DFT results

At the DFT-PBEsol level, Ti on Ta's site at the 1/2⟨111⟩ 71° mixed dislocation in Ta (Im-3m) (Burgers vector 1/2⟨111⟩, line along ⟨111⟩, glide plane (110), one defect per 8.5 Å of line) shows a Ti nearest-neighbour distance at the dislocation core of 2.55 angstrom, a q_Löwdin(Ti) at the dislocation core of 0.32 e, a core-centre distance of the minimum-energy site of 1.3 angstrom and a Voronoi excess volume of its most favourable core site before segregation of -4.4 %.